an O vacancy near the interface of orthorhombic Hf0.5Zr0.5O2(100) on amorphous SiO2, 0.7 Å into the orthorhombic Hf0.5Zr0.5O2 from interface 1, at a site bonded to 1 Hf + 1 Zr | hybrid DFT (HSE06) (remark: one site in one model; this method missed its lab check) | E_t − E_V (+2/+1, o-Hf0.5Zr0.5O2): 4.43 eV | transition level below conduction band of orthorhombic Hf0.5Zr0.5O2 (+2/+1): 1.14 eV | (+2/+1) charge transition level above the VBM of amorphous SiO2: 5.00 eV | E_CBM(a-SiO2) − ε(+2/+1): 2.47 eV | E_t − E_V (+1/0, o-Hf0.5Zr0.5O2): 4.88 eV | transition level below conduction band of orthorhombic Hf0.5Zr0.5O2 (+1/0): 0.69 eV